Simulation summary

r2SCAN+rVV10 with HSE06 band edges gives a FeRh(110)/hexagonal Si₃N₄(112̄0) stack (remark: this method failed a lab check: a barrier's change between two metals on one substrate) an electron Schottky barrier of 4.20 eV and a hole Schottky barrier of 1.59 eV. r2SCAN+rVV10 gives Fm-3m HoTe(100) on Pnma TiB(001) an interface separation energy of 2.07 J/m^2, a shortest film–substrate distance of 2.49 Å and a Φ(HoTe) − Φ(TiB) of -0.47 eV.